[ωB97M-V//ωB97X-D3(BJ)] gas-phase ligand exchange Ni(CH2CHCH2)Cp + SiH2I2 → NiCpI + SiH2ICH2CHCH2 (remark: not checked against measurements): heat of reaction ΔH at 298 K = -28.3 kJ mol⁻¹, ΔGr at 1 bar and 100 °C = -39.3 kJ mol⁻¹, ΔGr at 1 bar and 200 °C = -41.4 kJ mol⁻¹, ΔGr at 1 bar and 300 °C = -43.2 kJ mol⁻¹, ΔGr at 1 bar and 400 °C = -44.9 kJ mol⁻¹
[a mean-field microkinetic model on r2SCAN+rVV10//rev-vdW-DF2 (worse than guessing on published processes)] plasma-free (thermal) ALD of Ru on Ru(10-15) (pulse order: Ru(acac)2(CO)2, O2, H2), doses: 10 Pa for 2 s then 100 Pa for 10 s then 100 Pa for 10 s, with 5 s purges, acac: acetylacetonate (remark: this model missed its lab check; every site acts as a step edge in the model; the model has no sink for the precursor's carbon, so any that stays limits growth): lower limit of the ALD temperature window (scanned from 50 to 400 °C) = 175 °C
[HSE06] tetragonal SrTiO3, substitutional Re on the Ti site, total magnetization (μB): 1 for q = +2, 2 for q = +1 (remark: depends on the cell's size; may include a distortion of the host itself; such values missed their lab check): reorganisation energy λ for q = +2, starting at the q = +1 equilibrium geometry = 0.94 eV, Huang–Rhys factor in charge state +2, starting from the geometry of charge state +1 = 17, accepting-mode phonon energy ħΩ for charge state +2, along the +2/+1 configuration coordinate = 47 meV, reorganisation energy λ for q = +1, starting at the q = +2 equilibrium geometry = 0.91 eV, Huang–Rhys factor in charge state +1, starting from the geometry of charge state +2 = 16, accepting-mode phonon energy ħΩ for charge state +1, along the +2/+1 configuration coordinate = 47 meV
[ωB97X-D3(BJ)] gaseous ScH(NMe2)2⁺, doublet, cation of: bis(dimethylamido)hydridoscandium: lowest spin population on any dimethylamino ligand from Hirshfeld analysis = 0.00, highest dimethylamido-group spin population (Hirshfeld) = 0.95
[PBEsol on HSE06 geometries] monoclinic ZrO2 (P21/c), substitutional Se on the O site, charge +1, spin 1/2, on the O site with 3 Zr at a mean 2.09 Å, about C1 symmetry, nucleus: Se with 2 O at 2.42 to 2.58 Å and 4 Zr at 2.52 to 2.95 Å, part of the defect and with the most spin (remark: this charge is never the stable one): spin density integrated over the atom's Voronoi cell = 0.475 electrons
[PBEsol] O substituting for N at the Σ3 (111)[1-10] symmetric tilt grain boundary in rock-salt TiN, areal solute density 1/0.70 nm⁻² (remark: not checked against measurements): min E_seg vs. substitutional solute in bulk TiN (E_seg < 0: segregation favored) = -0.08 eV
[r2SCAN-D4/SMD//B3LYP-D4] rupture of the Si–N bond of Si(NH2)(OH)2-NHSiH3 (a molecular model of silicon nitride) by the HF2⁻ anion together with the NH4⁺ cation in water, 3 additional explicit water molecules, 1 M preassociated etchant, associative pathway (remark: this method missed its lab check; the change with temperature is unreliable; probably overstates the barrier, as another protonated group would leave first; ωB97M-V's Si-N barriers are far below those from measured etch rates): decadic logarithm of the Eyring–Polanyi rate per bond in s⁻¹ at 80 °C with the pre-formed etchant complex at 1 mol dm⁻³ = 7.1
[transition-state theory on rev-vdW-DF2//r2SCAN+rVV10] amorphous-phase HfF4, ligand transfer F* + SiCl(CH3)3 → Cl* + SiF(CH3)3, which hands Cl to a top Hf atom (originally bonded to 6 F), simulation cell with a 1.39 nm² cross-section parallel to the surface (remark: r2SCAN+rVV10 missed its lab check on barriers; one site of one small amorphous model): log10 of the rate constant (s⁻¹) from the adsorbed state at 150 °C = 5.4, log10 of the rate constant (s⁻¹) from the adsorbed state at 250 °C = 6.8, log10 of the rate constant (s⁻¹) from the adsorbed state at 350 °C = 7.7
[PBEsol] Hf0.75Zr0.25O2 in the tetragonal P42/nmc structure with Mg replacing 6.25% of the cations, charge-balanced by vacancies on 3.12% of the O sites, no applied stress, one SQS realization with cell contents Hf23Zr7Mg2O62 (remark: not checked against measurements; the tetragonal cell is distorted, and is tetragonal only on average): calculated bandgap (counting any defect levels) = 4.16 eV
[r2SCAN] a-InGaO (In:Ga = 1:5), O atom (bonded to 1 In and 2 Ga; 2.93 Å from the defect) at an O vacancy holding one H (charge +1; as H on metal; the missing O was bonded to 1 In and 2 Ga; nearest metals Ga at 1.9 Å, Ga at 2.1 Å, In at 2.2 Å, Ga at 3.6 Å and Ga at 3.6 Å) (remark: such values missed their lab check; a learned potential made the glass): ¹⁷O quadrupolar coupling constant C_Q = 4.85 MHz, η (EFG) = 0.48
[r2SCAN+rVV10] amorphous phase of La2Si2O7, reaction La-O + HCl → La-Cl + H-O of one molecule with one La-O bond, lanthanum–oxygen bond of 2.64 Å taken as representative, attacked lanthanum with 8 O neighbours, leaving oxygen bonded to 1 Si and 3 La at 94°, 98° and 113° to the bond, in the product (remark: a learned potential made the glass; other bonds change too; the molecule falls apart with no barrier; the attacked bond doesn't fully break): interatomic distance from the attacked La center to the leaving-group O = 2.75 Å, La–Cl_mol distance at the attacked La = 2.82 Å, separation of the migrating hydrogen from the molecule-derived chlorine = 3.81 Å, d(O_leaving–H_transferred) = 1.05 Å
[r2SCAN on HSE06 geometries] zinc-blende Si0.5Ge0.5, complex of substitutional Ga on the Si site and a Si vacancy, an ordered alloy, charge 0, spin 1/2, about C1 symmetry, nucleus: Ge with 3 Si at 2.42 to 2.51 Å, 3.71 Å from the atom with the most spin: spin density integrated over the atom's Voronoi cell = 0.030 electrons
[r2SCAN] AlAs (F-43m), PKA on the Al sublattice, PKA coordinated by 4 As, 144-atom supercell, 0 K, recoil about 3° off [110] and 38° from the direction to a bonded neighbor, impact parameter 0.2 Å with the Al atom 4.0 Å ahead, single trajectory, PKA energy 11.9 eV (remark: not checked against measurements): highest potential energy of any trajectory frame, referenced to the ideal crystal = 10.62 eV
[HISS] ordered Hf0.5Zr0.5O2 (Pc), oxygen divacancy, on the O site with 2 Hf + 1 Zr neighbours at a mean 2.11 Å and the O site with 2 Hf + 2 Zr neighbours at a mean 2.19 Å, net spin 1 μB at charge -1 and 0 μB at charge -2, metastable configuration at charge -1 (remark: one charge is never the lowest (negative U); this method missed its lab check): (2−/−) CTL above the VBM = 5.61 eV, (2−/−) CTL below the CBM = 0.89 eV
[HSE06 on r2SCAN geometries] a-GaZnO (Ga:Zn = 1:1), O atom (bonded to 1 Ga and 3 Zn at 1.88 to 2.34 Å), no defects, quench #4 (remark: such values missed their lab check; a learned potential made the glass): ¹⁷O quadrupolar coupling constant C_Q = 2.64 MHz
[HSE06 on r2SCAN geometries] amorphous InGaZnO4 (cooled at 3 K/ps), O atom (bonded to 1 In, 1 Ga and 1 Zn; 3.48 Å from the defect) at an O vacancy with one H 3.6 Å away (charge -1; as H on metal; the missing O was bonded to 2 In and 1 Zn; the metals nearest to the vacant site are Zn at 1.4 Å, Ga at 1.5 Å, In at 2.4 Å, Zn at 2.9 Å and Zn at 3.5 Å) (remark: such values missed their lab check; a learned potential made the glass; metals trap two of the electrons, and in HSE06 such forms are almost never as stable as charge +1): ¹⁷O quadrupolar coupling constant C_Q = 5.47 MHz
[r2SCAN] rhombohedral LaAlO3 (R-3c), In on La's site: indium Bader net charge at a total defect charge of 0 = 1.93 e, indium Bader net charge at a total defect charge of -2 = 0.82 e
[HSE06] silicon on the nitrogen site near the interface of Si3N4 on polar-face GaN, depth 3.9 Å in the GaN, Ga-polar (0001) face against Si3N4, interface 1 (remark: one site in one model; a metastable level; this method missed its lab check): defect transition level (0/-1) above EV of GaN = 1.89 eV
[DD-PBE0 on HSE06 geometries] 4H-SiC (P63mc), interstitial Ru, 4H polytype, charge -1, spin 1/2, about C1 symmetry, nucleus: Si with 3 C at 1.85 to 1.96 Å and 1 Ru at 2.16 Å, 2.16 Å from the atom with the most spin (remark: the isotropic part lacks core polarization): ²⁹Si a_iso = -34.3 MHz, anisotropic ²⁹Si hyperfine constant b (A∥ = a + 2b) = -4.93 MHz
[r2SCAN+rVV10//rev-vdW-DF2] 5 MoOCl4 (g) + 8 SiH4 (g) → Mo5Si3 (s) + 5 SiCl4 (g) + 11 H2 (g) + 5 H2O (g) (remark: this method missed its lab check, putting depositions too far uphill): ΔE_rxn (electronic) = -17.01 eV, reaction free energy ΔG(T = 200 °C, pi = 1 bar for each gas) = -20.41 eV, reaction free energy ΔG(T = 300 °C, pi = 1 bar for each gas) = -21.20 eV, reaction free energy ΔG(T = 400 °C, pi = 1 bar for each gas) = -22.01 eV
[optB88-vdW//rev-vdW-DF2] SiCH3 on Co/Si-terminated CoSi(100) with 6.8 preadsorbed N atoms/nm², 1.17 nm² of surface per periodic cell (remark: the same calculation in rev-vdW-DF2 missed its lab check on clean surfaces; the surface itself rearranges; the layer rearranges into a lower form than its reference; may include a further rebuilding of the surface): reaction energy to form it from the gases CH4, SiH4 and H2 = -0.32 eV, adsorption energy penalty vs. the clean surface (positive = weaker binding) = -0.14 eV
[DD-PBE0 on HSE06 geometries] monoclinic HfO2 (P21/c), complex of substitutional Nb on the Hf site and substitutional Sn on the Hf site, charge -2, spin 1/2, about C1 symmetry, nucleus: Sn with 3 O at 2.15 to 2.25 Å, part of the defect, 3.22 Å from the atom with the most spin: spin density integrated over the atom's Voronoi cell = -0.003 electrons
[r2SCAN] α-In2Se3-like monolayer Al2Se3, in a form with sixfold metals and the middle anion centred (AbCaB), on its own relaxed lattice (remark: not checked against measurements): energy relative to the polar form = 267.51 meV per 5-atom cell
[DD-r2SCAN] wurtzite GaN (P63mc), O on N's site next to interstitial H, net spin 0 μB at charge +2 and 1 μB at charge +1, in a metastable form at charge +2 (remark: one charge is never the lowest (negative U); the pair isn't bound at some charges; such values missed their lab check): reorganisation energy λ for q = +2, starting at the q = +1 equilibrium geometry = 1.18 eV, Huang–Rhys factor in charge state +2, starting from the geometry of charge state +1 = 43, accepting-mode phonon energy ħΩ for charge state +2, along the +2/+1 configuration coordinate = 25 meV, accepting-mode phonon energy ħΩ for charge state +1, along the +2/+1 configuration coordinate = 26 meV, emission linewidth at 0 K for hole capture by the +1 charge state = 0.44 eV
[r2SCAN] TiSi2 (Cmcm), Ir diffusion via vacancies, replacing silicon, paired with a silicon vacancy, with a < c < b: QTAIM charge of Ir in the ground-state configuration = -1.60 e, magnetic moment of the iridium atom in the minimum-energy configuration = 0 μB, ΔV_rel (ground state) = -0.9 Å3, shortest Ir-Si distance in the lowest-energy state = 2.47 Å, shortest Ir-Ti distance in the lowest-energy state = 2.58 Å
[harmonic transition-state theory on RPBE//rev-vdW-DF2] the reaction HCOOH* → CHOH* + O* on Mo(321) precovered with 2.4 (Cp) per nm², 1.67 nm² cell (remark: the layer has a lower arrangement that the search missed): base-10 logarithm of the forward reaction rate constant in s⁻¹ at 200 °C = 10.7, base-10 logarithm of the forward reaction rate constant in s⁻¹ at 300 °C = 11.1, base-10 logarithm of the forward reaction rate constant in s⁻¹ at 400 °C = 11.4, log10(k_rev/s⁻¹) at 300 °C, per site at unit coverages = 0.8
[rev-vdW-DF2//r2SCAN+rVV10] β-Si3N4(0001) with respective NH2 and NH surface densities of 6.0 and 6.0 nm⁻², reaction N-Zr(NMe2)3* + N2H4 → N-Zr(NMe2)2(NHNH2)* + HNMe2 (co-reactant's ligand exchange; following N-H* + Zr(NMe2)4 → N-Zr(NMe2)3* + HNMe2; the grafted Zr is bonded to one NH and one NH2 of the surface), calculated in a cell of 1.50 square nanometers (remark: not checked against measurements; includes a rearrangement of the surface): energy of adsorption of the unreacted species (exothermic taken as negative) = -0.82 eV
[RPBE//r2SCAN+rVV10] hydroxylated rutile SnO2(110), with 4.7 terminal OH and 4.7 bridging OH per nm², reaction O-H* + SnMe(NMe2)3 → O-Sn(NMe2)3* + CH4 (first ligand exchange), 1.29 nm² cell (remark: not checked against measurements; other bonds change too; sensitive to the slab's thickness): reaction energy from separated reactants to separated products = -0.13 eV, product-complex energy relative to the separated reactants (products adsorbed, not yet desorbed) = 0.03 eV, energy cost of desorbing the gaseous product from the surface = -0.16 eV
[optB88-vdW//rev-vdW-DF2] NH3_ad + Br_ad → NH2_ad + HBr_ad on HfSi(210) (Si-terminated, b < c < a) (remark: not checked against measurements): reaction energy at infinite separation of the adsorbed species = 1.74 eV
[ωB97M-V/SMD//B3LYP-D4] Si-O bond cleavage in the borosilicate glass cluster model Si(OH)3-OB(OH)2 by two HF molecules in aqueous solution, 3 additional explicit water molecules, 1 M preassociated etchant, associative pathway (remark: this method missed its lab check): electronic energy of the exit-channel complex relative to the separated-reactant asymptote = -61.5 kJ mol⁻¹
[r2SCAN] amorphous InGaZnO_x (In/Ga/Zn molar ratio 1/4/1), Ga atom (neighbours O at 1.83, 1.87, 1.88 and 1.90 Å; nearest metal In at 3.11 Å; 6.9 Å from the defect) at an O vacancy holding one H (charge 0; as H on metal; the missing O was bonded to 1 In and 2 Ga; nearest metals Ga at 1.7 Å, Ga at 2.1 Å, In at 3.0 Å, Ga at 3.2 Å and Ga at 3.3 Å) (remark: a learned potential made the glass; it may ionize in a larger cell; this form is never the stable one in HSE06): s-orbital spin population in the atom's PAW sphere = 0.006 electrons, α minus β p-electron population in the atom's PAW sphere = 0.003 electrons, d-orbital spin population in the atom's PAW sphere = 0.001 electrons
[PBE0-D3(BJ) on r2SCAN+rVV10 geometries] silicon-rich amorphous SiN:H network in which H makes up 13% of the atoms (Si52N56H16 cell), reaction Si-N + HCl → Si-Cl + H-N of one molecule with one Si-N bond, at one reaction site screened for a low transition-state energy, with a 1.78 Å bond, first shell of attacked Si: 3 N and 1 Si, of leaving N: 3 Si at 103° and 113° from that bond (remark: the glass is a bond-switching model): calculated Γ-point band gap of the cell before the molecule is introduced = 3.99 eV, calculated Γ-point electronic gap of the cell in the initial state (molecule in place, not yet reacted) = 3.96 eV